| Formula | Case | Functional | Remark | Result |
|---|---|---|---|---|
| adsorbate-free Cu(111) surface | ordered monolayer of the phosphonic acid C12H24F3O3P (R-PO(OH)2 → RPO3H* + ½ H2, R = 12,12,12-trifluorododecyl) | BEEF-vdW on rev-vdW-DF2 geometries | this kind of calculation missed its lab check | packing density with the lowest energy per molecule (out of 3.04, 3.64 and 4.55) 3.04 molecules/nm² |
| α-SiO₂(0001) (quartz) bearing 9.7 geminal Si-OH groups per nm² | ordered monolayer of the silanetriol C12H28O3Si (O-H* + R-Si(OH)3 → O-Si(OH)2R* + H2O, R = dodecyl) | r2SCAN+rVV10 on rev-vdW-DF2 geometries | this kind of calculation missed its lab check; the silanes aren't cross-linked; at one density or more, includes a rearrangement of the surface | packing density with the lowest energy per molecule (out of 3.25 and 4.87) 4.87 molecules/nm² |